Computed values

- WSiGe in No. 65: optB88-vdW theoretical electronic band gap 0.00 eV
- InAlSe$_2$ in No. 2, (110) surface plane, t$_{film}$ = 14.1 Å: HISS theoretical electronic band gap 1.52 eV